Calculated properties

ScBi2FeO6 (R3), +1% biaxial strain in the (0001) plane by r²SCAN (remark: not the ground state) → magnetic moment 0.50 μB per atom
cubic Co3TlN (Pm-3m, no. 221), opposite spins on successive (111) layers by GGA-PBEsol → magnetic moment 0.00 μB per atom
hexagonal InMnO3 (P6_3/mmc, no. 194), biaxial ε∥ = -0.8%, (0001) plane by PBE+U (remark: not the ground state) → magnetic moment 0.80 μB per atom
fcc Ni by optB86b-vdW → magnetic moment 0.59 μB per atom [expt.: saturation moment per atom = 0.606 μB (extrapolated to 0 K)]
VNi3Te8, sheet, +2.25% in-plane biaxial strain by DFT-LDA → magnetic moment 0.09 μB per atom
tetragonal Li2HfVO4 (P4/mmm, no. 123) by WC → magnetic moment 0.23 μB per atom
TlMnF3 (Pm-3m) by TPSS → magnetic moment 0.00 μB per atom
triclinic Ba3V2P4O18 (P-1, no. 2) by r²SCAN → magnetic moment 0.00 μB per atom
CaFeTaO5 (C2/c) by PBE+U → magnetic moment 0.00 μB per atom
CrPdOSe (Pm), +0.8% uniaxial strain along [001] by WC → magnetic moment 0.00 μB per atom
cubic PbRuO3 (Pm-3m, no. 221), at p = 10 GPa by HSE → magnetic moment 0.40 μB per atom
hexagonal CoCu (P-6m2, no. 187) by PW91 → magnetic moment 0.83 μB per atom